First-principles data

r2SCAN+SOC run on Pd2CuIn(100) (I4/mmm), 8.1 Å thick film finished: average DOS within approximately ±0.2 eV of the Fermi level = 0.409 states/eV per atom
GGA-PBEsol run on UFe4Sn2 (P42/mnm), (100) surface, 7.1 Å film finished: average DOS within approximately ±0.2 eV of the Fermi level = 1.043 states/eV per atom, spin polarisation near the Fermi level = -22.05 %, largest local magnetic moment (spin contribution) = 2.487 Bohr magnetons